Calculated properties

gaseous PH2(SiH3), name: (silyl)phosphine; ωB97X-D3(BJ); net Hirshfeld charge on the P atom -0.04 e; net Hirshfeld charge on each monatomic H ligand of the central P 0.01 e; net Hirshfeld charge of the SiH3 fragment 0.03 e
gaseous P(NH2), name: amidophosphorus; ωB97X-D3(BJ) (remark: a ground state's spin is unsure); net Hirshfeld charge on the P atom 0.01 e; Hirshfeld partial charge on the amido ligand -0.01 e; Hirshfeld spin on P 1.71; Hirshfeld ρ_spin(NH2) 0.29
gaseous PH2(tBu), name: (tert-butyl)phosphine; ωB97X-D3(BJ); net Hirshfeld charge on the P atom 0.04 e; net Hirshfeld charge on each monatomic H ligand of the central P -0.01 e; q_Hirshfeld(tBu) -0.01 e
gaseous PH2(OtBu), name: (tert-butoxy)phosphine; ωB97X-D3(BJ); net Hirshfeld charge on the P atom 0.13 e; net Hirshfeld charge on each monatomic H ligand of the central P -0.02 e; net Hirshfeld charge on the OtBu ligand -0.08 e
gaseous PO⁻, triplet, anion of: phosphorus monoxide; ωB97X-D3(BJ); net Hirshfeld charge on the P atom -0.50 e; net Hirshfeld charge on the O atom -0.50 e; Hirshfeld spin on P 1.55; Hirshfeld spin on O 0.45
gaseous PCl2(NHMe)⁻, doublet, in loosely held pieces, anion of: dichloro(methylamino)phosphine; ωB97X-D3(BJ); net Hirshfeld charge on the P atom 0.07 e; lowest net atomic charge on Cl from Hirshfeld population analysis -0.73 e; highest q_Hirshfeld among the Cl atoms -0.22 e; Hirshfeld spin on P 0.69; lowest integrated spin density on a single Cl atom (Hirshfeld partitioning) 0.00; most positive spin population of an individual chlorine atom from Hirshfeld analysis 0.10
gaseous P(NMe2)⁻, doublet, anion of: (dimethylamido)phosphorus; ωB97X-D3(BJ); net Hirshfeld charge on the P atom -0.63 e; Hirshfeld charge on the NMe2 ligand -0.37 e; Hirshfeld spin on P 0.80; Hirshfeld spin population of the NMe2 group 0.20
gaseous PH2(NCO)⁻, doublet, in loosely held pieces, anion of: (isocyanato)phosphine; ωB97X-D3(BJ); net Hirshfeld charge on the P atom -0.14 e; Hirshfeld charge on each H atom -0.03 e; Hirshfeld spin on P 0.78; Hirshfeld spin population on each H atom 0.03
gaseous P(SiH3)2, name: bis(silyl)phosphorus; ωB97X-D3(BJ); net Hirshfeld charge on the P atom -0.08 e; Hirshfeld charge on each silyl ligand 0.04 e; Hirshfeld spin on P 0.80; Hirshfeld spin population on each silyl ligand 0.10
gaseous PFBr, name: bromofluorophosphorus; ωB97X-D3(BJ); net Hirshfeld charge on the P atom 0.20 e; net Hirshfeld charge on the F atom -0.13 e; net Hirshfeld charge on the Br atom -0.07 e; Hirshfeld spin on P 0.79; Hirshfeld spin on F 0.09; Hirshfeld spin on Br 0.12
gaseous POCl3⁺, doublet, cation of: phosphoryl chloride; ωB97X-D3(BJ); net Hirshfeld charge on the P atom 0.47 e; net Hirshfeld charge on the O atom -0.02 e; lowest net atomic charge on Cl from Hirshfeld population analysis 0.17 e; highest q_Hirshfeld among the Cl atoms 0.20 e; Hirshfeld spin on P 0.04; Hirshfeld spin on O 0.82
gaseous PHF2, name: difluorophosphine; ωB97X-D3(BJ); net Hirshfeld charge on the P atom 0.31 e; net Hirshfeld charge on the H atom -0.02 e; Hirshfeld charge on each F atom -0.14 e
gaseous PMe2(NHMe), name: dimethyl(methylamino)phosphine; ωB97X-D3(BJ); net Hirshfeld charge on the P atom 0.13 e; sum of Hirshfeld atomic charges within each CH3 ligand -0.04 e; Hirshfeld charge on the methylamido ligand -0.05 e
gaseous PH2, name: phosphorus dihydride; ωB97X-D3(BJ); net Hirshfeld charge on the P atom 0.02 e; Hirshfeld charge on each H atom -0.01 e; Hirshfeld spin on P 0.93; Hirshfeld spin population on each H atom 0.03
gaseous P(SiH3)⁺, doublet, rearranged, cation of: (silyl)phosphorus; ωB97X-D3(BJ); net Hirshfeld charge on the P atom 0.28 e; Hirshfeld spin on P 0.70
gaseous P(CF3)⁻, doublet, anion of: (trifluoromethyl)phosphorus; ωB97X-D3(BJ); net Hirshfeld charge on the P atom -0.58 e; Hirshfeld charge on the CF₃ group -0.42 e; Hirshfeld spin on P 0.89; Hirshfeld spin population of the trifluoromethyl group 0.11